formula  space group  method  magnetic moment [μ_B/atom]
Al4SbAs3  P-43m  r2SCAN+rVV10  0.00